Computed values

At the optB88-vdW//r2SCAN+rVV10 level, the reaction [CHO2]* + MoCl5 → Cl* + [CHO2]MoCl4 at a full inhibitor layer of HCOOH (bound by HCOOH + OH* → CHO2* + H2O; 4.1 per nm²) on OH-terminated amorphous SiO$_{2}$ (4.1 OH nm⁻²) (1.45 nm² cell) (remark: not checked against measurements; an unconfirmed saddle; one patch of a glass that a learned potential made; the slab has a lower form) shows an E$_{TS}$ relative to the separated reactants of 0.07 eV and an E$_{a}$ from the adsorbed state of 1.10 eV.